DFT results

crystal, space group, system, method, remark, result
(0 1 0)-oriented orthorhombic LaZn2GaGe surface, No. 44, film thickness 8.6 Å, EV93, -, work function 3.41 eV
(1 0 0)-oriented monoclinic WCr5 surface, No. 12, film thickness 8.6 Å, DFT-PBEsol, -, density of states within about 0.2 eV of the Fermi level 0.944 states/eV per atom
(1 1 0)-oriented tetragonal RuIr8 surface, No. 139, film thickness 22.9 Å, DFT (r2SCAN), -, density of states within about 0.2 eV of the Fermi level 0.885 states/eV per atom
trigonal Hf5TiC3N3, No. 156, "neutral N-site vacancy (site 1 of 3), periodic cell with 36 atoms", DFT (r2SCAN), -, density of states within about 0.4 eV of the Fermi level 0.252 states/eV per atom
(1 1 0)-oriented orthorhombic SrMg2CrN4 surface, No. 31, film thickness 8.8 Å, r2SCAN+rVV10, -, ionization energy 2.89 eV
(11-20)-oriented trigonal MgYAu2Zn2 surface, No. 164, film thickness 4.4 Å, r2SCAN+D3(BJ), -, density of states within about 0.2 eV of the Fermi level 0.667 states/eV per atom
2H-tungsten disulphide, No. 194, "Y-for-W substitution, 1/8 substitution", r2SCAN+D3(BJ), "doubtful: the moment doesn't fit the electron count, so bands are partly filled on this k-mesh", net spin moment of the cell 2.062 μB; largest spin moment on one atom 0.328 μB
hexagonal BaZnGa, No. 187, "neutral native Ga interstitial, pure-element reservoirs, 24-atom supercell", DFT (r2SCAN), -, formation energy 0.52 eV
tetragonal Ca5Pd4Au, No. 123, -, DFT-PBEsol, -, volume 21.2 Å³ per atom
BaPt4In6, P-6m2, "neutral In vacancy (12-fold site), 33-atom cell, from the pure elements", DFT-PBEsol, -, formation energy 1.80 eV
trigonal Y2ZrN3, No. 164, -, DFT (r2SCAN), -, volume 13.6 Å³ per atom
orthorhombic yttrium orthoaluminate, -, "La-for-Y substitution, 1/8 substitution", SevenNet-0 (machine-learned potential), -, substitution energy 0.32 eV
monoclinic MgZn3SeSTe2, No. 5, -, hybrid DFT (HSE06), -, volume 25.9 Å³ per atom
orthorhombic ScHfZr2, No. 62, -, PET-OMAD-S (machine-learned potential), -, formation energy -0.01 eV per atom
monoclinic SrLa5Au6, No. 12, "Ga-for-Au substitution (next to 6 Au, 6 La and 2 Sr), 1/18 substitution", GAM, -, density of states within about 0.4 eV of the Fermi level 1.271 states/eV per atom
Ca2Rh3NiGa4, P-4m2, "neutral Ca interstitial, 30-atom cell", r2SCAN+SOC, -, density of states within about 0.4 eV of the Fermi level 0.407 states/eV per atom
(0 1 0)-oriented monoclinic Cs3IrF6 surface, No. 12, film thickness 9.6 Å, SevenNet-l3i5 (machine-learned potential), -, surface energy 0.27 J/m²
trigonal CuAuAg7, No. 149, -, MACE-MPA-0 (machine-learned potential), -, formation energy 0.01 eV per atom
CuTiGe, I4/mmm, -, hybrid DFT (HSE06), -, density of states within about 0.4 eV of the Fermi level 0.282 states/eV per atom
Cu4Hg2Sn2Te7I, P1, close pair, DFT (r2SCAN), -, interaction energy of the pair (negative for attraction) -0.173 eV
rhombohedral Y2VRh3, No. 166, -, PET-OMAD-S (machine-learned potential), -, volume 17.2 Å³ per atom
Nb3Ru4Al, P4/mmm, "(110) surface, 4.3 Å film", HISS, -, work function 4.58 eV
tetragonal FeCo2Ni2, No. 107, "Au-for-Co substitution (next to 8 Co and 4 Fe), 1/18 substitution", DFT (r2SCAN), -, density of states within about 0.4 eV of the Fermi level 0.855 states/eV per atom; spin polarisation near the Fermi level -66.31 %; net spin moment of the cell 68.39 μB; largest spin moment on one atom 2.963 μB
monoclinic KCrO2 (potassium chromite), No. 12, -, TASK, -, largest spin moment on one atom 3.055 μB